compound & symmetry & method & result \\
\hline
GaMg2N4V & Pmn21 & r2SCAN & zz component of the Mg electric-field-gradient tensor in its principal axis system -0.98 ×10²¹ V/m²; quadrupole asymmetry parameter for magnesium 0.35; absolute value of eQV_zz/h at the magnesium nucleus 4.74 MHz; highest nuclear quadrupole resonance frequency of magnesium 1.39 MHz; zz component of the Ga electric-field-gradient tensor in its principal axis system 1.93 ×10²¹ V/m²; quadrupole asymmetry parameter for gallium 0.60 \\
CuGa2Ir & Cmme & r2SCAN & Ir 5d projected DOS at the Fermi level (states/eV per Ir atom) 0.19; Cu 3d projected DOS at the Fermi level (states/eV per Cu atom) 0.014; Ga 4s projected DOS at the Fermi level (states/eV per Ga atom) 0.023; Ga 4p projected DOS at the Fermi level (states/eV per Ga atom) 0.053 \\
Br3ClK4 & Pm-3m & r²SCAN+rVV10 shifted to the HSE06 gap & static index of refraction (electronic only) 1.59; optical permittivity ε_opt 2.54; index of refraction at 589 nm 1.62; V-number 41; optical absorption edge at 1 μm⁻¹ (direct transitions only) 5.86 eV; calculated blueshift of the absorption onset from the bandgap 0.01 eV \\
Al4Cu15In & P4/mmm & r2SCAN & ΔEf -0.14 eV per atom \\